At the PBEsol level, BaSi$_4$ [No. 139] (using the BaAl$_4$ cell parameters) shows a Drude plasma energy (mean over directions) of 6.671 eV, a Drude plasma energy (in the basal plane) of 7.694 eV, a Drude plasma energy (along c) of 3.890 eV, a resistivity times mean free path, ρλ (mean over directions) of 10.96 10⁻¹⁶ Ω m², a resistivity times mean free path, ρλ (in the basal plane) of 8.917 10⁻¹⁶ Ω m² and a resistivity times mean free path, ρλ (along c) of 20.26 10⁻¹⁶ Ω m².
According to r²SCAN, alpha-B [R-3m] (remark: doubtful) has a mean electron mass of 0.74 electron masses. In the lab, B (β-rhombohedral, R-3m) shows an electron mass of 4.5 m_e.
According to HSE06@PBE, Na$_2$HI [No. 123] has a calculated band gap of 3.7 eV.
At the PBE level, TaAl [No. 123] shows a volume of 17 Å³ per atom.
According to r²SCAN, HfSiC$_2$ [No. 160] (uniaxially strained by -1% along [0001]) has a volume of 13 Å³ per atom.
At the SCAN level, ThCr2Si2-type BaFe$_2$As$_2$ shows a calculated band gap of 0.0 eV. Experiment gives BaFe2As2 (phase not stated) a band gap of 0 eV (a metal, no gap).
According to WC, ZrWAlC [No. 186] (using the NbWAlC cell parameters) has a density of states within about 0.2 eV of the Fermi level of 0.452 states/eV per atom.
According to LDA, AlBP2 [P-4m2] (-2.25% biaxial strain in the (110) plane) has a volume of 15 Å³ per atom.